DFT results

formula, case, functional, interatomic distance R(Sb-N) for the bond cleaved during the reaction [Å], Mayer bond order (MBO) of the Sb–N bond cleaved during the reaction, interatomic distance R(H-Cl) for the bond cleaved during the reaction [Å], Mayer bond order (MBO) of the H–Cl bond cleaved during the reaction, d(Sb–Cl) for the bond formed by the reaction [Å], Mayer bond index of the Sb-Cl bond that the reaction creates
exit-channel complex of the gas-phase protolysis Sb(N(CH₃)₂)3 + HCl ⟶ Sb(N(CH₃)₂)2Cl + HN(CH₃)₂, singlet state, ωB97X-D3(BJ), 2.75, 0.13, 3.29, 0.00, 2.39, 0.88